Q: What does PBE0-D3(BJ)//ωB97X-D3(BJ) give for vapor-phase CH3CCl3 splitting into neutral CCl3 and CH3 fragments (parent molecule: 1,1,1-trichloroethane) (remark: not checked against measurements)?
A: The 0 K bond dissociation energy is 3.47 eV.

Q: What does CCSD(T)//ωB97X-D3(BJ) give for the gas-phase dissociation LaH(NHMe)2 → LaH(NHMe) + NHMe (remark: not checked against measurements)?
A: The 0 K bond dissociation energy is 3.79 eV.

Q: What does ωB97M-V//ωB97X-D3(BJ) give for the gas-phase dissociation SiEtCl2 → SiCl2 + C2H5 (remark: not checked against measurements)?
A: The 0 K bond dissociation energy is 1.75 eV.

Q: What does PBE0-D3(BJ)//ωB97X-D3(BJ) give for the gas-phase dissociation MeNHNH2 → CH3NHNH + H (parent molecule: methylhydrazine) (remark: not checked against measurements)?
A: The 0 K bond dissociation energy is 3.24 eV.

Task: estimate the CCSD(T)//ωB97X-D3(BJ) result for vapor-phase BH(CO) splitting into neutral BH and CO fragments (remark: not checked against measurements).
Answer: 0 K bond dissociation energy 1.59 eV

Q: What does ωB97M-V//ωB97X-D3(BJ) give for the gas-phase dissociation ZrCp(NH2)3 → Zr(NH2)3 + Cp (remark: not checked against measurements)?
A: The 0 K bond dissociation energy is 4.14 eV.

Task: estimate the B2GP-PLYP-D3(BJ)//ωB97X-D3(BJ) result for the gas-phase dissociation ZrCl(NMe2) → ZrCl + NMe2 (remark: not checked against measurements; a ground state's spin is unsure).
Answer: 0 K bond dissociation energy 4.19 eV

Q: What does r2SCAN-D4//ωB97X-D3(BJ) give for the gas-phase dissociation Al(iBu)2 → Al(iBu) + iBu (remark: not checked against measurements)?
A: The 0 K bond dissociation energy is 1.89 eV.

Task: estimate the PBE0-D3(BJ)//ωB97X-D3(BJ) result for the gas-phase dissociation GaMe(iBu) → GaMe + iBu (remark: not checked against measurements).
Answer: 0 K bond dissociation energy 1.32 eV

Q: What does B2GP-PLYP-D3(BJ)//ωB97X-D3(BJ) give for the reaction RuF2(CO)(g) → RuF(CO)(g) + F(g) (remark: not checked against measurements)?
A: The 0 K bond dissociation energy is 4.13 eV.

Task: estimate the ωB97M-V//ωB97X-D3(BJ) result for the gas-phase dissociation InMe2Ph → InMePh + CH3 (remark: not checked against measurements).
Answer: 0 K bond dissociation energy 2.79 eV

Q: What does B2GP-PLYP-D3(BJ)//ωB97X-D3(BJ) give for the gas-phase dissociation HfF4(SMe2) → HfF3(SMe2) + F (remark: not checked against measurements)?
A: The 0 K bond dissociation energy is 7.03 eV.

Task: estimate the CCSD(T)//ωB97X-D3(BJ) result for the gas-phase dissociation CF3COMe → CF3C(O)CH2 + H (parent molecule: 1,1,1-trifluoroacetone) (remark: not checked against measurements).
Answer: 0 K bond dissociation energy 4.10 eV

Q: What does B2GP-PLYP-D3(BJ)//ωB97X-D3(BJ) give for the gas-phase dissociation Ir(acac)2 → Ir(acac) + acac (acac: acetylacetonato) (remark: not checked against measurements)?
A: The 0 K bond dissociation energy is 5.14 eV.

Task: estimate the r2SCAN-D4//ωB97X-D3(BJ) result for the gas-phase dissociation SeCl(NCO) → Se(NCO) + Cl (remark: not checked against measurements).
Answer: 0 K bond dissociation energy 2.52 eV

Task: estimate the ωB97M-V//ωB97X-D3(BJ) result for the gas-phase dissociation BBrI → BBr + I (remark: not checked against measurements).
Answer: 0 K bond dissociation energy 1.79 eV

Q: What does CCSD(T)//ωB97X-D3(BJ) give for the gas-phase dissociation ReO2F2 → ReO2F + F (remark: not checked against measurements; some of this molecule's thresholds have a large triples correction)?
A: The 0 K bond dissociation energy is 4.09 eV.

Task: estimate the B2GP-PLYP-D3(BJ)//ωB97X-D3(BJ) result for the gas-phase dissociation SiH2(NHtBu) → SiH(NHtBu) + H (remark: not checked against measurements).
Answer: 0 K bond dissociation energy 2.13 eV

Q: What does PBE0-D3(BJ)//ωB97X-D3(BJ) give for the gas-phase dissociation Hf(NMe2)2(OEt) → Hf(NMe2)(OEt) + NMe2 (remark: not checked against measurements)?
A: The 0 K bond dissociation energy is 3.75 eV.

Task: estimate the r2SCAN-D4//ωB97X-D3(BJ) result for the reaction MgCl(NH2)(g) → Mg(NH2)(g) + Cl(g) (remark: not checked against measurements).
Answer: 0 K bond dissociation energy 4.79 eV

Q: What does ωB97M-V//ωB97X-D3(BJ) give for the gas-phase dissociation TiCl(OEt) → Ti(OEt) + Cl (remark: not checked against measurements; a ground state's spin is unsure)?
A: The 0 K bond dissociation energy is 5.29 eV.

Q: What does ωB97M-V//ωB97X-D3(BJ) give for the gas-phase dissociation [Cu(iPr-amd)]2 → Cu(iPr-amd) + Cu(iPr-amd) (iPr-amd: N,N'-diisopropylacetamidinato) (remark: not checked against measurements)?
A: The 0 K bond dissociation energy is 4.13 eV.

Q: What does r2SCAN-D4//ωB97X-D3(BJ) give for the gas-phase dissociation GaCl2(dmp) → GaCl(dmp) + Cl (dmp: 3-dimethylaminopropyl) (remark: not checked against measurements)?
A: The 0 K bond dissociation energy is 4.61 eV.

Q: What does PBE0-D3(BJ)//ωB97X-D3(BJ) give for the gas-phase dissociation GeMe2(NMe2) → GeMe2 + NMe2 (remark: not checked against measurements; a structure keeps a stray imaginary mode)?
A: The 0 K bond dissociation energy is 2.03 eV.

Q: What does PBE0-D3(BJ)//ωB97X-D3(BJ) give for the reaction PtF4(g) → PtF3(g) + F(g) (remark: not checked against measurements)?
A: The 0 K bond dissociation energy is 3.06 eV.

Q: What does PBE0-D3(BJ)//ωB97X-D3(BJ) give for the gas-phase dissociation Hf(NHMe)4 → Hf(NHMe)3 + NHMe (remark: not checked against measurements)?
A: The 0 K bond dissociation energy is 4.09 eV.

Task: estimate the CCSD(T)//ωB97X-D3(BJ) result for the gas-phase dissociation SiMe3(OH) → SiMe2(OH) + CH3 (remark: not checked against measurements).
Answer: 0 K bond dissociation energy 3.98 eV

Task: estimate the ωB97M-V//ωB97X-D3(BJ) result for the reaction HfClBr2(g) → HfClBr(g) + Br(g) (remark: not checked against measurements; spin-contaminated).
Answer: 0 K bond dissociation energy 4.27 eV

Task: estimate the r2SCAN-D4//ωB97X-D3(BJ) result for the reaction NF2Br(g) → NF2(g) + Br(g) (remark: not checked against measurements).
Answer: 0 K bond dissociation energy 1.02 eV

Q: What does CCSD(T)//ωB97X-D3(BJ) give for the gas-phase dissociation Si(NMe2)(OH) → Si(OH) + NMe2 (remark: not checked against measurements)?
A: The 0 K bond dissociation energy is 4.06 eV.

Task: estimate the CCSD(T)//ωB97X-D3(BJ) result for the gas-phase dissociation GeHMe → GeMe + H (remark: not checked against measurements).
Answer: 0 K bond dissociation energy 2.92 eV

Task: estimate the ωB97M-V//ωB97X-D3(BJ) result for vapor-phase Mo(C2H4)(CO)5 splitting into neutral Mo(C2H4)(CO)4 and CO fragments (remark: not checked against measurements).
Answer: 0 K bond dissociation energy 1.39 eV